## the gas-phase dissociation CH2ClI⁻ (in loosely held pieces) → CH2Cl⁻ + I
ωB97M-V//ωB97X-D3(BJ) results
remark: not checked against measurements
D(0 K): 2.54 eV

## gas-phase dissociation PhOMe⁻ (in loosely held pieces) → Ph⁻ + OCH3, parent molecule: anisole
ωB97M-V//ωB97X-D3(BJ) results
remark: not checked against measurements; the ion is at best metastable
D(0 K): 2.75 eV

## the gas-phase dissociation TaS⁻ → Ta + S⁻
ωB97M-V//ωB97X-D3(BJ) results
remark: not checked against measurements; unsure, as CCSD(T) disagrees; includes a large, rough spin-orbit shift; spin-contaminated; an atom's spin-orbit lowering may be too small
D(0 K): 4.26 eV

## reaction NiOI⁺(g, rearranged) → NiI(g) + O⁺(g)
ωB97M-V//ωB97X-D3(BJ) results
remark: not checked against measurements; the double hybrid and the other functionals disagree; spin-contaminated; lacks the spin-orbit correction
D(0 K): 7.45 eV

## gas-phase dissociation HfCpF⁺ → HfCp + F⁺
ωB97M-V//ωB97X-D3(BJ) results
remark: not checked against measurements
D(0 K): 17.83 eV

## the gas-phase dissociation HfF4(PMe3)⁻ → HfF4⁻ + PMe3
ωB97M-V//ωB97X-D3(BJ) results
remark: not checked against measurements; the ion is at best metastable; a dipole-bound anion wouldn't show in this basis
D(0 K): 0.30 eV

## gas-phase bond cleavage in TaHCl⁻ yielding TaH + Cl⁻
ωB97M-V//ωB97X-D3(BJ) results
remark: not checked against measurements; includes a large, rough spin-orbit shift; a ground state's spin is unsure
D(0 K): 2.61 eV

## the gas-phase dissociation PGMEA⁻ (in loosely held pieces) → CH3OCH2CH(CH3)OCO + CH3⁻, parent molecule: 1-methoxy-2-propyl acetate
ωB97M-V//ωB97X-D3(BJ) results
remark: not checked against measurements; the ion is at best metastable
D(0 K): 3.80 eV

## the gas-phase dissociation HCOOH⁺ → HOCO + H⁺, parent molecule: formic acid
ωB97M-V//ωB97X-D3(BJ) results
remark: not checked against measurements
D(0 K): 6.56 eV

## the gas-phase dissociation ZrEtCl2⁻ (rearranged) → ZrCl2⁻ + C2H5
ωB97M-V//ωB97X-D3(BJ) results
remark: not checked against measurements; a ground state's spin is unsure
D(0 K): 2.45 eV

## the gas-phase dissociation WEtCl5⁺ (rearranged) → WEtCl4 + Cl⁺
ωB97M-V//ωB97X-D3(BJ) results
remark: not checked against measurements
D(0 K): 7.63 eV

## F loss from CF$_{3}$COOH⁺ to give CF$_{2}$C(O)OH⁺ in the gas phase, parent molecule: trifluoroacetic acid
ωB97M-V//ωB97X-D3(BJ) results
remark: not checked against measurements
D(0 K): 2.48 eV

## gas-phase dissociation BF3(SMe2)⁻ (in loosely held pieces) → BF2(SMe2) + F⁻
ωB97M-V//ωB97X-D3(BJ) results
remark: not checked against measurements
D(0 K): 4.27 eV

## gas-phase dissociation MoO2Cl2(OMe2)⁺ (in loosely held pieces) → MoOCl2(OMe2) + O⁺
ωB97M-V//ωB97X-D3(BJ) results
remark: not checked against measurements
D(0 K): 9.34 eV

## the gas-phase dissociation WCp(CO)(NO)⁺ → WCp(NO) + CO⁺
ωB97M-V//ωB97X-D3(BJ) results
remark: not checked against measurements; the double hybrid and the other functionals disagree; a ground state's spin is unsure; spin-contaminated
D(0 K): 9.51 eV

## the gas-phase dissociation BCl2(StBu)⁺ → BCl(StBu)⁺ + Cl
ωB97M-V//ωB97X-D3(BJ) results
remark: not checked against measurements
D(0 K): 2.25 eV